{"compound": "Cu2CdSiSeTe3", "space_group": "Cm", "method": "HSE06 hybrid DFT", "calculated VBM–CBM gap [eV]": 1.27}
{"compound": "Ru₄As₆BiP", "space_group": "Cm, monoclinic", "method": "GGA-PBEsol", "S-wave velocity of the polycrystalline material [km/s]": 3.442, "θD from the mean sound velocity [K]": 441.1}
{"compound": "Sr5MgO6", "space_group": "C2/m", "system": "+3% biaxial strain in the (100) plane, other dimensions held", "method": "r2SCAN meta-GGA", "remark": "without LO-TO splitting", "highest phonon wavenumber at q = 0 (without LO–TO splitting) [cm⁻¹]": 434}
{"compound": "B2PSb", "space_group": "R3m", "method": "WC+SOC", "calculated VBM–CBM gap [eV]": 0.24}